First-principles data

| compound | symmetry | case | method | remark | segregation energy to the dislocation for charge state 0, sign chosen so that positive means attraction [eV] |
|---|---|---|---|---|---|
| GaAs | F4̄3m | Sb on As's site at the As core of the 30° Shockley partial, Burgers vector 1/6⟨112⟩, line along ⟨110⟩, glide plane (111), core structure: glide set, with its core atoms paired along the line, one defect per 16.0 Å of line | HSE06 on r²SCAN geometries | the same calculation in r2SCAN missed its lab check in Si | 0.24 |